Calculated properties

an N vacancy near the interface of SiO2 on the polar faces of GaN, 1.3 Å into the GaN from interface 1, the Ga face, (0001), of GaN against SiO2; DFT-r2SCAN (remark: one site in one model; the defect moves or rebonds away from this site; includes a wider rearrangement of the stack; the same calculation in HSE06 missed its lab check); Fermi level position above the GaN VBM where the stable charge state changes between +1 and 0 2.11 eV
near-interface H_i at the GaN(0001)/Al₂O₃ interface, depth 5.1 Å in amorphous Al₂O₃ from interface 1 (Ga-polar (0001) GaN/a-Al₂O₃), q = +1: bonded to 1 O, q = -1: bonded to 1 Al; DFT-HSE06 (remark: one site in one model; a metastable level; the H stays a proton, with its electrons on the stack's own atoms; this method missed its lab check); Fermi level position above the GaN VBM where the stable charge state changes between 0 and -1 1.24 eV; (0/-1) charge transition level below the CBM of GaN 1.97 eV; ε(0/-1) − E_VBM, a-Al₂O₃ 2.20 eV; thermodynamic transition level (0/-1), energy below the conduction band minimum of amorphous Al₂O₃ 3.24 eV
near-interface interstitial H atom in the pseudomorphic Al₀.₂₅Ga₀.₇₅N-on-GaN(0001) stack, 0.1 Å into the Al0.25Ga0.75N from interface 2, the N face, (000-1), of GaN against Al0.25Ga0.75N, bonded to 1 Ga + 1 N at charge +1, bonded to 1 Al + 2 Ga at charge -1; DFT-HSE06 (remark: one site in one model; this method missed its lab check); Fermi level position above the GaN VBM where the stable charge state changes between +1 and -1 2.77 eV; (+1/-1) charge transition level below the CBM of GaN 0.44 eV; Fermi level position above the Al₀.₂₅Ga₀.₇₅N VBM where the stable charge state changes between +1 and -1 2.98 eV; (+1/-1) charge transition level below the CBM of Al₀.₂₅Ga₀.₇₅N 0.73 eV
N vacancy near the interface of Si₃N₄ on polar GaN surfaces, d = 6.0 Å from interface 2 into GaN, (000-1) N-face of GaN abutting Si₃N₄, NN: 4 Ga; DFT-HSE06 (remark: one site in one model; this method missed its lab check); Fermi level position above the GaN VBM where the stable charge state changes between +3 and +1 0.32 eV; (+3/+1) charge transition level below the CBM of GaN 2.89 eV; ε(+3/+1) − E_VBM, a-Si₃N₄ 0.08 eV; thermodynamic transition level (+3/+1), energy below the conduction band minimum of amorphous Si₃N₄ 4.37 eV; Fermi level position above the GaN VBM where the stable charge state changes between +1 and 0 3.09 eV; (+1/0) charge transition level below the CBM of GaN 0.12 eV